Q: What does LDA give for Ge₂S₂SeTe (No. 156)?
A: The density of states N(E) averaged over approximately EF ± 0.2 eV is 0.402 states/eV per atom.

Q: What does WC give for SrAlPt2Ga4 (Amm2)?
A: The density of states N(E) averaged over approximately EF ± 0.2 eV is 0.373 states/eV per atom.

Task: estimate the LDA+SOC result for 3R-NbS₂ (No. 160) ((0001)-plane biaxial strain: +0.5%).
Answer: density of states N(E) averaged over approximately EF ± 0.2 eV 0.959 states/eV per atom and ⟨vF⟩ 2.242 10⁵ m/s

Task: estimate the r2SCAN+SOC result for Cu3SbSe4 (I-42m).
Answer: density of states N(E) averaged over approximately EF ± 0.2 eV 0.253 states/eV per atom

Task: estimate the HSE06 result for SnV₄C₂Se (No. 187).
Answer: density of states N(E) averaged over approximately EF ± 0.2 eV 0.477 states/eV per atom

Q: What does HSE06 give for ScCo₄Zn intermetallic (No. 216)?
A: The density of states N(E) averaged over approximately EF ± 0.2 eV is 0.389 states/eV per atom, the spin polarisation of the electronic states near the Fermi level is 21.16 %, the elastic modulus C11 is 80.87 GPa, the elastic modulus C12 is 88.44 GPa, the elastic modulus C44 is 69.67 GPa and the maximum atom-resolved spin moment is 1.935 Bohr magnetons.

Task: estimate the PBEsol result for hafnium tungsten titanium silicide (HfW₂TiSi₄) (No. 6).
Answer: density of states N(E) averaged over approximately EF ± 0.2 eV 0.349 states/eV per atom, G_Hill 105.8 GPa, isotropic Young's modulus in the Voigt–Reuss–Hill (VRH) scheme 267.8 GPa, isotropic Poisson ratio (VRH) 0.266, vL (polycrystal) 5.795 km/s and transverse sound velocity vt of the polycrystalline aggregate 3.274 km/s

Q: What does SCAN give for Hg3SnSeTe3 (P4/mmm)?
A: The density of states N(E) averaged over approximately EF ± 0.2 eV is 0.438 states/eV per atom.

Q: What does HSE06 give for Ga₂In₂N₃Sb (No. 38) (remark: doubtful)?
A: The density of states N(E) averaged over approximately EF ± 0.2 eV is 0.109 states/eV per atom.

Task: estimate the rMS-RPBEl result for scandium nitride (Sc₂N) (No. 166).
Answer: density of states N(E) averaged over approximately EF ± 0.2 eV 0.747 states/eV per atom and energy difference ΔE with respect to the P63mc phase 3.20 meV per atom

Task: estimate the r2SCAN result for TiAl₅ intermetallic (No. 12) (using the NiAl₅ cell parameters).
Answer: density of states N(E) averaged over approximately EF ± 0.2 eV 0.630 states/eV per atom

Q: What does r2SCAN give for Ta₄Cr₃ intermetallic (No. 191) (uniaxial strain ∥ [0001]: +1.2%)?
A: The density of states N(E) averaged over approximately EF ± 0.2 eV is 0.698 states/eV per atom, the energy relative to the unstrained structure is 2.209 meV per atom and the uniaxial stress σ (positive in tension) is 3.886 GPa.

Task: estimate the r2SCAN result for ZrTiGeSi3 (C2).
Answer: density of states N(E) averaged over approximately EF ± 0.2 eV 0.328 states/eV per atom, isotropically averaged Drude plasma energy 5.337 eV and product of resistivity and electron mean free path, averaged over directions 12.88 10⁻¹⁶ Ω m²

Task: estimate the LDA result for Cu7Si (Fm-3m).
Answer: density of states N(E) averaged over approximately EF ± 0.2 eV 0.266 states/eV per atom

Q: What does r2SCAN+D3(BJ) give for MgAg₃ intermetallic (No. 139)?
A: The density of states N(E) averaged over approximately EF ± 0.2 eV is 0.267 states/eV per atom and the ⟨vF⟩ is 13.64 10⁵ m/s.

Q: What does WC give for tantalum germanide (TaGe₂) (No. 129)?
A: The density of states N(E) averaged over approximately EF ± 0.2 eV is 0.373 states/eV per atom.

Q: What does r2SCAN give for Fe₃Al₂Pb intermetallic (No. 187)?
A: The density of states N(E) averaged over approximately EF ± 0.2 eV is 0.466 states/eV per atom, the spin polarisation of the electronic states near the Fermi level is -23.98 % and the maximum atom-resolved spin moment is 2.288 Bohr magnetons.

Task: estimate the PBEsol result for CuSnBi (P63mc) (at 1 GPa).
Answer: density of states N(E) averaged over approximately EF ± 0.2 eV 0.414 states/eV per atom

Task: estimate the HISS result for YZrP2 (P4/mmm).
Answer: density of states N(E) averaged over approximately EF ± 0.2 eV 0.262 states/eV per atom and ⟨vF⟩ 8.861 10⁵ m/s

Task: estimate the HSE06 result for Ta₄CuGa intermetallic (No. 97).
Answer: density of states N(E) averaged over approximately EF ± 0.2 eV 0.414 states/eV per atom, G_Hill 109.4 GPa, isotropic Young's modulus in the Voigt–Reuss–Hill (VRH) scheme 279.5 GPa, elastic modulus C11 317.6 GPa, elastic modulus C12 170.9 GPa and elastic modulus C13 128.9 GPa

Task: estimate the HSE06 result for Ca₃Ag₂Zn intermetallic (No. 65).
Answer: density of states N(E) averaged over approximately EF ± 0.2 eV 0.674 states/eV per atom

Task: estimate the PBEsol result for CoLi₂Sr₂O₂S₂ (No. 139).
Answer: density of states N(E) averaged over approximately EF ± 0.2 eV 0.300 states/eV per atom, spin polarisation of the electronic states near the Fermi level -70.01 %, G_Hill 45.60 GPa, isotropic Young's modulus in the Voigt–Reuss–Hill (VRH) scheme 113.6 GPa, elastic modulus C11 157.9 GPa and elastic modulus C12 56.36 GPa

Task: estimate the LDA result for Hf₂PdAu intermetallic (No. 225).
Answer: density of states N(E) averaged over approximately EF ± 0.2 eV 0.985 states/eV per atom and ⟨vF⟩ 4.393 10⁵ m/s

Task: estimate the WC result for VTiCSi (No. 164).
Answer: density of states N(E) averaged over approximately EF ± 0.2 eV 0.430 states/eV per atom